DFT results

formula & space group & case & functional & remark & result \\
\hline
Zr(OH) + O⁻ channel of DEA to gaseous ZrO(OH) & - & - & B2GP-PLYP-D3(BJ)//ωB97X-D3(BJ) & not checked against measurements; spin-contaminated & thermodynamic energy threshold E$_{thr}$ at 0 K 6.47 eV \\
the reaction CH3CNHCH2* → CH3CNHCH* + H* on Ru(0001) & - & - & optB88-vdW//rev-vdW-DF2 & the same calculation in rev-vdW-DF2 missed its lab check & barrier height from the adsorbed reactant to the transition state 0.38 eV \\
am-InGaZnO$_{4}$ & - & Zn atom (bonded to 4 O; 3.57 Å from the defect) at an O vacancy (charge 0; the missing O was bonded to 1 Ga and 2 Zn; nearest metals Zn at 1.8 Å, Zn at 2.4 Å, Ga at 3.5 Å, Zn at 3.6 Å and Zn at 3.6 Å) & DFT-r2SCAN & not checked against measurements; a learned potential made the glass; it may ionize in a larger cell; includes a lasting rearrangement of the glass; with the core hole its sign may differ & initial-state ΔBE(Zn 1s) vs. the Zn mean in the defect-free film -0.14 eV; change in the atom's initial-state Zn 1s binding energy on introducing the defect -0.41 eV \\
monoclinic hafnium dioxide & P2$_{1}$/c, no. 14 & complex of a substitutional In impurity at the Hf site and a substitutional Si impurity at the Hf site, defect charge -1, C1 point symmetry & RPBE at r2SCAN's lattice & - & average distance between the defect Si atom and 2 neighboring O atoms 1.658 Å \\
diamond cubic elemental silicon & Fd$\bar{3}$m, no. 227 & Rh at a substitutional site, charge 0, spin 1/2, about C3v symmetry, nucleus: Si with 4 Si at 2.35 to 2.36 Å, 5.88 Å from the atom with the most spin, mean of 3 alike & DD-PBE0 on HSE06 geometries & sensitive to the k-mesh & local spin population from Voronoi analysis 0.011 electrons \\
beta-gallia & - & Fe interstitial, charge state +1, 3 unpaired electrons, free-carrier scattering neglected, defect concentration 1 × 10²⁰ cm⁻³ & r2SCAN + T-matrix and Boltzmann transport & this method missed its lab check on dopants that give free carriers; the defect's scattering is probably a little low; leaves out scattering by the defect's spin or reorientation; rough, as an atom is too loosely held to be harmonic & average phonon-defect scattering rate at 1.5 THz due to force-constant changes only 4.2 ns⁻¹; average phonon-defect scattering rate at 2 THz due to force-constant changes only 55 ns⁻¹; average phonon-defect scattering rate at 3 THz due to force-constant changes only 95 ns⁻¹; average phonon-defect scattering rate at 4 THz due to force-constant changes only 87 ns⁻¹; average phonon-defect scattering rate at 6 THz due to force-constant changes only 96 ns⁻¹ \\
hydroxylated monoclinic ZrO2(-111), with 4.5 bridging OH per nm² & - & full inhibitor layer of (dimethylamino)trimethylsilane (bound by SiMe3(NMe2) + H* → SiC3H9* + C2H7N), 1.33 nm² cell, 3.0 molecules per nm² & r2SCAN+rVV10 & this method missed its lab check on layers' densities and losses & mean energy of reaction per molecule -1.03 eV; re-adsorption reaction energy of the least strongly bound molecule -0.95 eV \\
reaction Rh(Cp)* + O* → Rh(cyclo[CCHCHCHCH])* + OH* on Rh(111) & - & - & rev-vdW-DF2 & this method missed its lab check & activation energy relative to the separately adsorbed reactants 1.58 eV \\
Al$_{2}$O$_{3}$ (aluminium oxide) & R$\bar{3}$c, no. 167 & corundum structure, (01$\bar{1}$2)[01$\bar{1}$$\bar{1}$] shear, all other stress components relaxed & DFT-r2SCAN & - & E$_{strain}$ at shear strain γ = 21% 209.1 meV atom⁻¹; E$_{strain}$ at shear strain γ = 24.5% 279.2 meV atom⁻¹; E$_{strain}$ at shear strain γ = 28% 354.7 meV atom⁻¹ \\
amorphous SiO$_{2}$ film surface with an areal OH density of 4.1/nm² & - & MoCl5 adsorbed on a full inhibitor layer of methanesulfonic acid (bound by MeSO3H + OH* → CH3SO3* + H2O; 3.4 per nm²), less one molecule per cell,, supercell area of 1.45 nm² & r2SCAN+rVV10 & one patch of a glass that a learned potential made; the slab has a lower form & smallest separation between an Mo atom of the molecule and an O atom of an inhibitor 2.26 Å; elevation of the precursor's Mo above the highest non-hydrogen atom of the undisturbed layer 0.3 Å; net charge of the adsorbed molecule by Bader charge analysis -0.07 e \\
Ti$_{2}$ReB$_{2}$ & P4/mbm, no. 127 & r2SCAN-relaxed structure & PBEsol + Boltzmann transport with a constant relaxation time & the same calculation in r2SCAN missed its lab check on Hall coefficients for a constant mean free path; a component's sign depends on the scattering that is assumed; so anisotropic that a polycrystal's value can lie far from the mean & ordinary low-field Hall coefficient R$_{H}$ for B ∥ a at 295 K (negative for electrons) 0.992 ×10⁻¹⁰ m³/C; ordinary weak-field Hall coefficient at 295 K with the field along the c axis (negative for electron-like carriers) 1.55 ×10⁻¹⁰ m³/C; low-field ordinary Hall constant at 295 K, averaged over field directions (positive if hole-like) 1.18 ×10⁻¹⁰ m³/C \\
(110) face of bare molybdenum & - & ordered monolayer of the carboxylic acid C12H24O3 (R-COOH → RCOO* + ½ H2, R = 11-hydroxyundecyl), packing density 4.09 molecules/nm², 2 per supercell & BEEF-vdW on rev-vdW-DF2 geometries & this kind of calculation missed its lab check; such changes were mostly too negative; a carboxylate has bent over, and binds through its carbon too & change in work function after coating (Δφ) -1.13 eV \\
Ti6/Al(111) & - & most favorable lying-down configuration & r2SCAN+rVV10 & the program warned about an electronic state & d$_{min}$(Ti-Ti) in the cluster 2.59 Å; nearest-neighbor distance to a surface Al atom 2.59 Å; Hirshfeld-partitioned net spin moment on the supported cluster 5.2 Bohr magnetons; cluster–substrate binding energy excluding the relaxation of the detached cluster (positive = bound) 13.83 eV \\
non-crystalline Si$_{3}$N$_{4}$ with 4.3 surface NH$_{2}$ and 4.3 surface NH per square nanometer & - & reaction MeSO3H → O3SMe* + H* (by O-H scission, opening one of the surface's Si-N bonds; MeSO3H = methanesulfonic acid), supercell area of 1.16 nm² & HSE06-D3(BJ)//r2SCAN+rVV10 & r2SCAN+rVV10 missed its lab check on barriers; a higher saddle may lie on the way; its edge-sharing tetrahedra may be unusually reactive; one patch of a glass that a learned potential made; the slab has a lower form & transition-state energy relative to the separated reactants -1.21 eV; largest step barrier relative to a minimum on the path 0.42 eV \\
bare W(100) slab & - & one impact of a neutral 15 eV He atom, incident along the normal, on a line that passes 1.45 Å from W at the top and 1.35 Å from W 1.5 Å below the top, slab at 0 K & r2SCAN molecular dynamics & not checked against measurements; one trajectory, not a mean & relaxed depth of the He that stays (below the host's highest atom, negative above it) 6.4 Å; distance from the He that stays to the nearest W atom (after relaxing) 1.83 Å; number of the slab's bonds left broken (between the atoms that remain, after relaxing) 0.00 \\
V_O defect in the interface region of a-SiO$_{2}$ on a-InGaZnO$_{4}$ & - & layer: amorphous InGaZnO$_{4}$, distance from interface 1: 0.8 Å, bonded atoms: 1 Ga + 1 In + 1 Si & DFT-HSE06 & one site in one model; one charge is only metastable; the glass itself may hold the carrier; a lower structure may be missing; this method missed its lab check & trap energy E$_{T}$ − E$_{V}$ for the +2/0 transition, with respect to the a-InGaZnO$_{4}$ valence band 3.19 eV; E$_{c}$ − E(+2/0), amorphous InGaZnO$_{4}$ -0.57 eV; trap energy E$_{T}$ − E$_{V}$ for the +2/0 transition, with respect to the a-SiO$_{2}$ valence band 3.57 eV; E$_{c}$ − E(+2/0), amorphous SiO$_{2}$ 3.90 eV \\
gas-phase reaction AlH2(EtCp) → AlH2(cyclo[C(CH2)CHCHCHCH]) + CH3 & - & - & CCSD(T)//PBE0-D3(BJ) & not checked against measurements & ΔH_298K of reaction 318.8 kJ mol⁻¹ \\
loss of a C atom from CNH* to the Hf/N-terminated HfN(100) surface, leaving NH* + C* & - & - & r2SCAN+rVV10//rev-vdW-DF2 & the same calculation in rev-vdW-DF2 missed its lab check; the program warned about an electronic state; the barrier may be too low, as DFT didn't follow the whole path & barrier height from the adsorbed reactant to the transition state 1.24 eV \\
non-crystalline In-Ga oxide of metal composition In:Ga = 3:1 & - & Ga atom (bonded to 5 O; 3.12 Å from the defect) at an O vacancy (charge +2; the missing O was bonded to 3 In and 1 Ga; nearest metals In at 2.2 Å, Ga at 2.3 Å, In at 2.3 Å, In at 2.8 Å and Ga at 3.1 Å) & DFT-r2SCAN & such values missed their lab check; a learned potential made the glass & quadrupole interaction constant C_Q of the ⁷¹Ga nucleus 15.3 MHz; η$_{Q}$ 0.79 \\
half-Heusler MgAuSn & - & no grain boundaries, completely diffuse surface scattering, orientation average & r2SCAN + a Boltzmann size-effect model & not checked against measurements; its bulk resistivity comes from a calculation that missed its lab check & electrical resistivity as a 5 nm thin film at 295 K 18.2 uOhm cm; electrical resistivity as a 10 nm thin film at 295 K 13.1 uOhm cm; electrical resistivity as a 20 nm thin film at 295 K 10.2 uOhm cm; electrical resistivity as a 50 nm thin film at 295 K 8.41 uOhm cm \\
LiCaSn & P$\bar{6}$m2, no. 187 & r2SCAN-relaxed structure & r2SCAN + Boltzmann transport with a constant relaxation time & this method missed its lab check on Hall coefficients for a constant mean free path & ordinary low-field Hall coefficient R$_{H}$ for B ∥ a at 295 K (negative for electrons) 20.1 ×10⁻¹⁰ m³/C; ordinary weak-field Hall coefficient at 295 K with the field along the c axis (negative for electron-like carriers) 15.8 ×10⁻¹⁰ m³/C; low-field ordinary Hall constant at 295 K, averaged over field directions (positive if hole-like) 18.7 ×10⁻¹⁰ m³/C \\
IrF$_{6}$* + B* -> IrF$_{5}$* + BF* on Ir (111) & - & - & optB88-vdW//rev-vdW-DF2 & the same calculation in rev-vdW-DF2 missed its lab check; the saddle is only one stage's, and another may be higher; DFT didn't follow the whole path & activation energy relative to the separately adsorbed reactants 0.40 eV \\
initially bare anatase TiO2(101), after adsorbing 2.6 HCl per nm² & - & 1.16 nm² cell & r2SCAN+rVV10 & from a provisional projection & H-O ICOHP (avg.), added H attached to 1 O -9.23 eV; mean H-O bond order (ICOBI) for added H bonded to 1 O 0.76 \\
SiHI$_{2}$ adsorbed on the Si-terminated (10$\bar{1}$1) surface of hexagonal MoSi$_{2}$ & - & - & optB88-vdW//rev-vdW-DF2 & the same calculation in rev-vdW-DF2 missed its lab check; the surface itself rearranges; an adsorbate has partly split; some starts fell apart, so it may be short-lived & reaction energy to form it from the gases HI, SiH$_{4}$ and H$_{2}$ -2.67 eV \\